Zr3GeO8 in No. 123 | rigid-ion Morse (force field) | softest optical mode frequency at q = 0 (negative if unstable) -183.1 cm^-1
Ru4Rh2CoCuAl8 in Cmmm | SevenNet-l3i5 (machine-learned potential) | softest optical mode frequency at q = 0 (negative if unstable) 98.58 cm^-1